DFT results

Calculations on ordered LaW₀.₅Mo₀.₅SbO₆ (space group P2₁, #4) with DFT-r2SCAN yield a formation energy per atom of -2.47 eV per atom.

Calculations on Cu₃NbO₄ (space group I23, #197) with r2SCAN+U yield a formation energy per atom of -1.54 eV per atom.

With r2SCAN+rVV10, we obtain for Na₂LiBa₄AgTe₄F₄ (space group P4̄m2, #115) a formation energy per atom of -2.38 eV per atom.

With HSEsol, we obtain for NaBiCu₂₃As₇S₃₂ (space group P4̄2m, #111) a formation energy per atom of -0.33 eV per atom.

With HSE06+D3, we obtain for InI (space group Pnma, #62) a formation energy per atom of -0.48 eV per atom. In experiments on InI (Cmcm), the formation enthalpy is -116.3 kJ/mol (298 K).

Calculations on Mn₃₅Sb₂O₄₀ (space group P1̄, #2) with r2SCAN+U yield a formation energy per atom of -1.94 eV per atom.

Calculations on Sc₃B₃NH (space group R3̄m, #166) with DFT-r2SCAN yield a formation energy per atom of -1.18 eV per atom.

With r2SCAN+rVV10, we obtain for LiMgTeBr (space group Pca21) a formation energy per atom of -1.33 eV per atom.

With r2SCANh, we obtain for Ag8PbMg16CdGa6S32 (space group P-42m) a formation energy per atom of -1.12 eV per atom.

With r2SCAN+rVV10, we obtain for LiTlBaMg(PO₄)₂(SO₄) (space group P3̄, #147) a formation energy per atom of -2.31 eV per atom.

With r2SCAN+rVV10, we obtain for InBF₄ (space group Pnma, #62) a formation energy per atom of -2.74 eV per atom.

With DFT-r2SCAN, we obtain for ordered Hf₀.₅Ti₀.₅N (space group R3̄m, #166) a formation energy per atom of -1.89 eV per atom.

Calculations on LuZr₂TaPbC₃ (space group R3̄m, #166) with DFT-r2SCAN yield a formation energy per atom of -0.82 eV per atom.

With DFT-r2SCAN, we obtain for InCrS2 (space group P2/c) a formation energy per atom of -0.79 eV per atom.

Calculations on RuBe₅ (space group F4̄3m, #216) with DFT-r2SCAN yield a formation energy per atom of -0.21 eV per atom.

Calculations on Cd14TiSe16 (space group Pma2) with r2SCAN+rVV10 yield a formation energy per atom of -0.74 eV per atom.